When NiO (nickel oxide) (R-3m) is calculated with LAK, the total magnetic moment per atom is 0.00 μ_B/atom. We ran vdW-DF on Sr2RuSnO6 (I4/m) (at 2.5 GPa) and found that its total magnetic moment per atom is 0.20 μ_B/atom. We ran rSCAN on AuCoCu (P3m1) and found that its total magnetic moment per atom is 0.00 μ_B/atom. We ran WC on Ge2MnMo (P2_1) and found that its total magnetic moment per atom is 0.61 μ_B/atom. When schafarzikite-type CoO4Sb2 is calculated with PBE+U, the total magnetic moment per atom is 0.00 μ_B/atom. We ran GGA-PBE on C14 Laves phase TiFe2 (P63/mmc) (+3.6% uniaxial strain along [0001]) (remark: doubtful) and found that its total magnetic moment per atom is 0.87 μ_B/atom. When Mn2Fe3Ni7 (Fmmm) (-0.5% biaxial strain in the (001) plane) is calculated with GGA-PBEsol, the total magnetic moment per atom is 1.45 μ_B/atom. We ran GGA-PBEsol on an ultrathin sheet of AlMnP2S6 and found that its total magnetic moment per atom is 0.40 μ_B/atom. We ran GGA-PBE on FeMgO3 (R-3) (biaxial ε∥ = +1%, (0001) plane) and found that its total magnetic moment per atom is 0.40 μ_B/atom. We ran LAK on Pb2FeNbO6 (P4/mmm) and found that its total magnetic moment per atom is 0.49 μ_B/atom. We ran optB88-vdW on Cs2FeMnS4 (Imm2) (-3% biaxial strain parallel to (001), zero out-of-plane strain) (remark: not the ground state) and found that its total magnetic moment per atom is 0.53 μ_B/atom. When FePt3 (P4/mmm) is calculated with revPBE, the total magnetic moment per atom is 0.00 μ_B/atom. Experimentally, FePt3 (disordered, Fm-3m) has a saturation moment per atom of 1 μB (disordered by plastic deformation, 24.9 at.% Fe). When monoclinic Cr3Se4 (uniaxial [010] strain of +2%) is calculated with GGA-PBEsol, the total magnetic moment per atom is 1.43 μ_B/atom. When Al9Fe2MnY (C2/m) is calculated with GGA-PBE, the total magnetic moment per atom is 0.28 μ_B/atom. We ran r²SCAN on CoLi4O8Rh3 (P-1) and found that its total magnetic moment per atom is 0.25 μ_B/atom. When Mn3SSe2 (C2/m) (+3% biaxial strain in the (010) plane) is calculated with GGA-PBEsol, the total magnetic moment per atom is 0.00 μ_B/atom. When CsMo2O8V (P-3m1) (at 2 GPa) is calculated with HSE03, the total magnetic moment per atom is 0.17 μ_B/atom. We ran GGA-PBEsol on a sheet of CrGaS2I2 and found that its total magnetic moment per atom is 0.50 μ_B/atom. We ran WC on AlLa2O6Ru (P4/mmm) (remark: doubtful) and found that its total magnetic moment per atom is 0.00 μ_B/atom. When GeMnTe2 (Pmmm) is calculated with GGA-PBEsol, the total magnetic moment per atom is 0.00 μ_B/atom. When CoMnPt6 (P4mm) (uniaxial [100] strain of +1%) is calculated with GGA-PBEsol, the total magnetic moment per atom is 0.00 μ_B/atom. We ran r²SCAN on MnSe2 (manganese diselenide) (Pa-3) and found that its total magnetic moment per atom is 0.96 μ_B/atom. Experiment gives MnSe2 (P-3m1) a saturation moment per atom of 1.3 μB (monolayer, film, approximate, MBE-grown on GaSe-seeded GaAs). We ran DFT-LDA on MnFePd3Co3 (P2/m) and found that its total magnetic moment per atom is 1.48 μ_B/atom. We ran rev-vdW-DF2 on Ge2S5SbV (P3m1) and found that its total magnetic moment per atom is 0.22 μ_B/atom. When Cl3FeRb (P6_3/mmc) is calculated with DFT-LDA, the total magnetic moment per atom is 0.80 μ_B/atom. We ran GGA-PBE on NbMn10Bi5 (I422) and found that its total magnetic moment per atom is 2.08 μ_B/atom. We ran GGA-PBE on Al2LaO6Ti (P4/mmm) and found that its total magnetic moment per atom is 0.10 μ_B/atom. When rock-salt europium sulfide (+1.6% [111] uniaxial strain, lateral dimensions fixed) is calculated with GGA-PBEsol, the total magnetic moment per atom is 3.48 μ_B/atom. In experiments on unstrained EuS (Fm-3m), the saturation moment per atom is 3.45 μB. We ran RPBE on Mn (manganese) (Im-3m) (remark: not the ground state; doubtful: the cell isn't fully relaxed) and found that its total magnetic moment per atom is 0.00 μ_B/atom. When Mn6Sn6Zr (P6/mmm) is calculated with optB88-vdW, the total magnetic moment per atom is 0.97 μ_B/atom. We ran GGA-PBE on AlCo2W (Fm-3m) (AFM, alternating (001) planes) and found that its total magnetic moment per atom is 0.00 μ_B/atom. When HfCo (Pm-3m) (on the lattice of TiCo) is calculated with GGA-PBE, the total magnetic moment per atom is 0.00 μ_B/atom.